First-principles data

r2SCAN+rVV10 with HSE06 band edges predicts that the cubic platinum(111)/hexagonal molybdenum diselenide (0001) interface (remark: this method failed a lab check: a barrier's change between two metals on one substrate) has an n-type barrier height of 0.774 eV and a p-type barrier height of 0.628 eV.
r2SCAN with HSE06 band edges predicts that a film of strontium monogermanide on germanium(001) has an n-type barrier height of 0.496 eV and a p-type barrier height of 0.156 eV.
r2SCAN+rVV10 with HSE06 band edges gives the hexagonal titanium(0001)/hexagonal gallium(II) sulfide (0001) interface (remark: this method failed a lab check: a barrier's change between two metals on one substrate) an n-type barrier height of 1.41 eV and a p-type barrier height of 0.870 eV.
r2SCAN with HSE06 band edges gives a film of Y5Si3 on silicon(111) an n-type barrier height of 0.328 eV and a p-type barrier height of 0.791 eV.